{"formula": "the gas-phase ligand exchange TiF4 + GeH4 → TiHF3 + GeH3F", "xc": "ωB97X-D3(BJ)", "r(Ti–F) of the reacting bond in the first reactant [Å]": 1.74, "BO_Mayer(Ti–F) of the reacting bond in reactant 1": 0.98, "Hirshfeld charge q_Ti in reactant 1 [e]": 0.84, "bond distance d(Ge–H) (reactant 2, reacting bond) [Å]": 1.53, "Mayer bond order of the reacting Ge-H bond in the second reactant": 0.96, "Hirshfeld charge of the germanium atom in the second reactant [e]": 0.24}